Relaxed structures from a DFT study of the gas-phase silylation WOF4 + SiH2Cl2 → WO(SiHCl2)F3 + HF

They can include metastable forms and fragments. Learned potentials proposed many of the starting structures.

A free molecule (2 Cl, 3 F, 1 H, 1 O, 1 Si and 1 W atoms, singlet), relaxed in ωB97X-D3(BJ):
9
pbc="F F F"
W 0.521 1.004 0.457
Cl -2.639 -0.97 -0.535
Si -0.616 -0.962 -0.708
H -0.25 -1.171 -2.121
Cl 0.205 -2.458 0.431
F 1.847 0.436 -0.717
F -0.823 0.692 1.688
F 1.79 1.053 1.829
O -0.036 2.375 -0.324
